First-principles data

Calculations on cubic Zr₃Zn₃N (Fd-3m) with r2SCAN meta-GGA yield a computed bandgap energy of 0.00 eV. With r2SCAN meta-GGA, we obtain for rhombohedral BiScO₃ (R3c) a computed bandgap energy of 3.60 eV. Calculations on monoclinic Ca₂TiSn₂O₈ (C2/m) with r2SCAN meta-GGA yield a computed bandgap energy of 3.05 eV. Calculations on cubic Cr₄SnSe₈ (F-43m) with r2SCAN meta-GGA yield a computed bandgap energy of 0.00 eV.